DFT results

| formula | symmetry | system | functional | remark | substitution energy E_sub [eV] |
|---|---|---|---|---|---|
| Ti2Ga | P63/mmc | Zn substituting for Ga, 1 in 12 | DFT (r2SCAN) | - | 1.00 |
| AlCGaO | P3m1 | zinc-on-aluminum substitution (ZnAl), 1-in-9 replacement | AM05 | doubtful: it includes the strain energy of another functional's geometry | 0.42 |
| ordered Si0.5Ge0.5 | R-3m | antimony-on-germanium substitution (SbGe), 1-in-14 replacement | DFT-LDA | doubtful: it includes the strain energy of another functional's geometry | 0.93 |
| Mg6As2BiSb | Fmm2 | Si substituting for As, 1 in 10 | DFT (r2SCAN) | doubtful: it includes the strain energy of another functional's geometry | 2.15 |
| Ba2LaNbO6 | C2/m | Cl substituting for O (3-fold site), 1 in 18 | DFT-LDA | doubtful: it includes the strain energy of another functional's geometry | 3.38 |
| CGeSi4 | Pm | magnesium-on-silicon substitution (MgSi) (site 7 of 8), 1-in-24 replacement | DFT (PBEsol) | doubtful | -0.23 |
| In2N4ScY | R-3m | magnesium-on-scandium substitution (MgSc), 1-in-4 replacement | PET-OMat-S (machine-learned potential) | - | 2.75 |
| InBTeF4 | F-43m | Sb substituting for Te, 1 in 4 | DFT (PBE) | - | 0.53 |
| cubic Laves phase HfNi2 | - | iridium-on-nickel substitution (IrNi), 1-in-16 replacement | RPBE | doubtful: it includes the strain energy of another functional's geometry | -0.83 |
| ordered Zr0.5Ti0.5N | R-3m | oxygen-on-nitrogen substitution (ON) (next to 3 Ti and 3 Zr), 1-in-16 replacement | DFT (r2SCAN) | - | -1.62 |
| ScAlN2 | P-3m1 | Ti substituting for Sc (site 1 of 2), 1 in 12 | PET-OMat-S (machine-learned potential) | - | 0.22 |
| S4TaW | P-6m2 | antimony-on-tungsten substitution (SbW), 1-in-4 replacement | PBE+D3(BJ) | - | 4.52 |
| TaMoO4 | P-6m2 | Sb substituting for Mo, 1 in 4 | PET-OMAD-S (machine-learned potential) | doubtful: it includes the strain energy of another functional's geometry | 5.74 |
| K3TaO8 | I-42m | Rb substituting for K (8-fold site), 1 in 6 | DFT (PBE) | - | 0.02 |
| C5Hf8 | R-3m | oxygen-on-carbon substitution (OC) (site 3 of 3), 1-in-10 replacement | DFT (PBEsol) | - | -3.78 |
| CHf4N2 | I4/mmm | boron-on-nitrogen substitution (BN), 1-in-10 replacement | SevenNet-l3i5 (machine-learned potential) | - | 2.51 |
| HgMgSe2 | P63mc | Te substituting for Se (next to 1 Hg and 3 Mg), 1 in 16 | DFT (PBEsol) | - | 0.68 |
| Ge2Ni3PtSi2 | Amm2 | cobalt-on-nickel substitution (CoNi) (10-fold site), 1-in-12 replacement | PET-OMat-S (machine-learned potential) | - | 0.02 |
| rock salt zirconium mononitride | Fm-3m | scandium-on-zirconium substitution (ScZr), 1-in-16 replacement | PET-MAD-S 1.6 (machine-learned potential) | - | -0.82 |
| As5Ga6P | P3m1 | indium-on-gallium substitution (InGa) (site 1 of 6), 1-in-18 replacement | DFT-LDA | doubtful: it includes the strain energy of another functional's geometry | 0.25 |
| α-Si3N4 | P31c | Ga substituting for Si (site 2 of 2), 1 in 12 | PET-OMat-S+D3(BJ) (machine-learned potential) | - | 3.17 |
| Pd (palladium) | Fm-3m | substitutional gold dopant (AuPd), 1-in-27 replacement | PET-OMat-S (machine-learned potential) | - | -0.13 |
| CHfN3Ti3 | R3m | zirconium-on-hafnium substitution (ZrHf), 1-in-4 replacement | DFT (PBEsol) | - | 0.02 |
| Mg3ZnO4 | Pm-3m | Ag substituting for Zn, 1 in 4 | PET-OMat-S+D3(BJ) (machine-learned potential) | - | 3.64 |
| C3NbTaTi | P3m1 | vanadium-on-tantalum substitution, 1-in-4 replacement | DFT-LDA | - | 0.66 |
| phase III potassium nitrate | - | strontium-on-potassium substitution (SrK), 1-in-7 replacement | MACE-MPA-0 (machine-learned potential) | - | -2.11 |
| WMoSeTe3 | P3m1 | As substituting for Te (site 2 of 3), 1 in 12 | SevenNet-0 (machine-learned potential) | doubtful: it includes the strain energy of another functional's geometry | 0.10 |
| MnSe (manganese(II) selenide) | C2/m | chlorine-on-selenium substitution (ClSe), +2% biaxial strain in the (11-20) plane, 1/18 doping | BLYP | doubtful: it includes the strain energy of another functional's geometry | 0.33 |
| α-cristobalite germania | - | fluorine-on-oxygen substitution (FO), 1-in-16 replacement | RPBE | doubtful: it includes the strain energy of another functional's geometry | 0.59 |
| BiSb3 | R3m | tin-on-antimony substitution (SnSb) (next to 6 Sb), 1-in-21 replacement | DFT (PBE) | doubtful: it includes the strain energy of another functional's geometry | -0.03 |
| Li3FeN2 (lithium iron nitride) | C2/c | silver-on-lithium substitution (AgLi) (next to 2 Fe, 4 Li and 4 N), 1-in-12 replacement | DFT (r2SCAN) | doubtful: it includes the strain energy of another functional's geometry | 3.07 |
| CTaV | P-3m1 | molybdenum-on-vanadium substitution (Mo_V), 1-in-8 replacement | LAK | doubtful: it includes the strain energy of another functional's geometry | 0.39 |